ordered AlSb0.125As0.875 (F-43m, no. 216), substitutional Bi on the Sb site, an ordered alloy by HSE06 hybrid DFT -> dNN(Bi–Al) at q = 0 2.63 Å, bismuth displacement from the lattice site in the 0 charge state 0.01 Å